{"compound": "PbS2", "space_group": "I4/mcm", "method": "DFT-PBEsol", "single-crystal elastic constant C44 [GPa]": 29.91, "polycrystalline Poisson's ratio ν (Hill average)": 0.319, "polycrystalline longitudinal sound velocity [km s⁻¹]": 3.770, "transverse elastic wave velocity in the polycrystal [km s⁻¹]": 1.942, "Debye temperature from elastic wave velocities [K]": 228.1}
{"compound": "ordered KMgP0.5As0.5", "space_group": "P4mm", "method": "PET-OMAD-S (machine-learned potential)", "single-crystal elastic constant C44 [GPa]": 14.43, "polycrystalline Poisson's ratio ν (Hill average)": 0.222, "polycrystalline longitudinal sound velocity [km s⁻¹]": 4.638, "transverse elastic wave velocity in the polycrystal [km s⁻¹]": 2.771, "Debye temperature from elastic wave velocities [K]": 310.5}
{"compound": "LuHfNbO6", "space_group": "P-31c", "method": "SevenNet-0 (machine-learned potential)", "single-crystal elastic constant C44 [GPa]": 76.77, "polycrystalline Poisson's ratio ν (Hill average)": 0.303, "polycrystalline longitudinal sound velocity [km s⁻¹]": 5.544, "transverse elastic wave velocity in the polycrystal [km s⁻¹]": 2.948, "Debye temperature from elastic wave velocities [K]": 417.3}
{"compound": "IrNi2Ag", "space_group": "R-3m", "method": "PET-OMat-S (machine-learned potential)", "single-crystal elastic constant C44 [GPa]": 60.01, "polycrystalline Poisson's ratio ν (Hill average)": 0.307, "polycrystalline longitudinal sound velocity [km s⁻¹]": 4.717, "transverse elastic wave velocity in the polycrystal [km s⁻¹]": 2.487, "Debye temperature from elastic wave velocities [K]": 347.3}
{"compound": "LuInAl2O6", "space_group": "P-3m1", "method": "SevenNet-l3i5 (machine-learned potential)", "single-crystal elastic constant C44 [GPa]": 119.2, "polycrystalline Poisson's ratio ν (Hill average)": 0.289, "polycrystalline longitudinal sound velocity [km s⁻¹]": 6.761, "transverse elastic wave velocity in the polycrystal [km s⁻¹]": 3.684, "Debye temperature from elastic wave velocities [K]": 544.6}
{"compound": "Na2RuI6", "space_group": "R-3", "method": "rVV10", "single-crystal elastic constant C44 [GPa]": 9.51, "maximum local spin moment [μ_B]": 1.264, "polycrystalline Poisson's ratio ν (Hill average)": 0.322}
{"compound": "Co6ZnGaSn4", "space_group": "P6/mmm", "method": "PET-OMat-S (machine-learned potential)", "single-crystal elastic constant C44 [GPa]": 60.63, "polycrystalline Poisson's ratio ν (Hill average)": 0.354, "polycrystalline longitudinal sound velocity [km s⁻¹]": 4.497, "transverse elastic wave velocity in the polycrystal [km s⁻¹]": 2.138, "Debye temperature from elastic wave velocities [K]": 281.5}
{"compound": "Si3GeSn2", "space_group": "I-4m2", "method": "PET-OMat-S (machine-learned potential)", "single-crystal elastic constant C44 [GPa]": 48.53, "polycrystalline Poisson's ratio ν (Hill average)": 0.227, "Vickers hardness (empirical model) [GPa]": 5.782, "polycrystalline longitudinal sound velocity [km s⁻¹]": 5.069, "transverse elastic wave velocity in the polycrystal [km s⁻¹]": 3.013, "Debye temperature from elastic wave velocities [K]": 335.8}
{"compound": "Sc2RuNi", "space_group": "Fm-3m", "method": "DFT (LDA)", "single-crystal elastic constant C44 [GPa]": 63.53, "polycrystalline Poisson's ratio ν (Hill average)": 0.322, "polycrystalline longitudinal sound velocity [km s⁻¹]": 5.824, "transverse elastic wave velocity in the polycrystal [km s⁻¹]": 2.982, "Debye temperature from elastic wave velocities [K]": 403.3}
{"compound": "Ta2ZrN3", "space_group": "P-62c", "method": "PET-OMat-S (machine-learned potential)", "single-crystal elastic constant C44 [GPa]": 163.6, "polycrystalline Poisson's ratio ν (Hill average)": 0.253, "polycrystalline longitudinal sound velocity [km s⁻¹]": 6.480, "transverse elastic wave velocity in the polycrystal [km s⁻¹]": 3.728, "Debye temperature from elastic wave velocities [K]": 537.3}
{"compound": "K2HfH6", "space_group": "P-62m", "method": "PET-MAD-S 1.6 (machine-learned potential)", "single-crystal elastic constant C44 [GPa]": 23.77, "polycrystalline Poisson's ratio ν (Hill average)": 0.222, "polycrystalline longitudinal sound velocity [km s⁻¹]": 4.446, "transverse elastic wave velocity in the polycrystal [km s⁻¹]": 2.657, "Debye temperature from elastic wave velocities [K]": 379.0}
{"compound": "ZrCu2Sn", "space_group": "P63/mmc", "method": "MACE-MPA-0 (machine-learned potential)", "single-crystal elastic constant C44 [GPa]": 50.61, "polycrystalline Poisson's ratio ν (Hill average)": 0.365, "polycrystalline longitudinal sound velocity [km s⁻¹]": 4.662, "transverse elastic wave velocity in the polycrystal [km s⁻¹]": 2.152, "Debye temperature from elastic wave velocities [K]": 280.5}